PBEsol predicts that the (001) orthorhombic WHg₂TlF₆ surface [#71] (9.7 Å thin film) has an electronic density of states near the Fermi level (within about 0.2 eV) of 1.556 states/eV per atom.

r²SCAN predicts that a Ti_Nb center in tetragonal ordered Ta₀.₅Nb₀.₅Ru₂Rh [#123] (sublattice concentration 1/4) has an a-axis length of 5.446 Å, a c lattice constant of 3.889 Å, a ⟨d⟩ from the doped site to its 12 NNs of 2.722 Å and a relative change in volume per atom of -0.414 %.

PBEsol+D3(BJ) predicts that a neutral Cuᵢ center in rhombohedral LaHCl₂ [#160] (supercell size: 28 atoms) has a total magnetization of the cell of 1 μB and a largest on-site spin moment of 0.152 μB.

r²SCAN gives tetragonal Y₅Ru₄Ga [#123] an a-axis length of 3.429 Å and a c lattice constant of 17.20 Å.

r2SCAN+D3(BJ) gives Sb substituting for Se (site 2 of 3) in TaWSSe3 [P-3m1] (1 in 18) an a-axis length of 3.322 Å, a c lattice constant of 26.03 Å, a ⟨d⟩ from the doped site to its 3 NNs of 2.896 Å and a relative change in volume per atom of 0.346 %.

HSE06 gives a Fe_Pt center in monoclinic Hf₂PtGe₂ [#12] (doped with 25% iron) an electronic density of states near the Fermi level (within about 0.4 eV) of 0.323 states/eV per atom.

HISS gives a neutral V_P center in monoclinic K₃BP₂ [#15] (supercell size: 24 atoms) a calculated max. energy gap near EF of 2.013 eV, a calculated gap between the highest occupied and lowest unoccupied levels of 0.546 eV, a total magnetization of the cell of 1 μB and a largest on-site spin moment of 0.158 μB.

HSE06 gives hexagonal Sr₅Bi₃ [#193] an electronic density of states near the Fermi level (within about 0.4 eV) of 0.236 states/eV per atom.

TM gives the (001) surface of PtPS [P213] (5.8 Å film) a WF of 4.9 eV.

optPBE-vdW gives a neutral Ni-on-Mo antisite (6-fold site) in Mo9NiSi6 [C2] (32-atom cell, from the pure elements) (remark: doubtful: it includes the strain energy of another functional's geometry) a formation energy of -1.1 eV.

HISS+SOC gives the (100) monoclinic SrLaAgSe₃ surface [#11] (15.3 Å thin film) a calculated direct band gap of 2.385 eV.

PET-OMat-S (machine-learned potential) gives monoclinic ZrMo₃C₂N₂ [#12] a min. optical phonon freq. at Γ (imag. as negative) of 131.2 1/cm.

MS1 gives the (110) tetragonal MgHfNi₂Bi₂ surface [#122] (4.4 Å thin film) (remark: doubtful: it includes the strain energy of another functional's geometry) a surface formation energy of 1.2 J m-2.

optB88-vdW predicts that a neutral V_Te center (site 3 of 4) in trigonal NbMo₂Se₂Te₄ [#156] (supercell size: 36 atoms) (remark: doubtful: the cells may differ in a second way, such as a distortion that only some of them made, so their differences needn't come from the stated change) has an electronic density of states near the Fermi level (within about 0.4 eV) of 0.470 states/eV per atom.

N12-SX gives an isolated sheet of monoclinic CoTeBr [#12] (5 ML) a calculated direct band gap of 1.763 eV.

LDA gives the (100) surface of CuSn2GaO4 [C2/m] (11.3 Å film) (remark: doubtful: it includes the strain energy of another functional's geometry) a surface formation energy of 0.6 J m-2.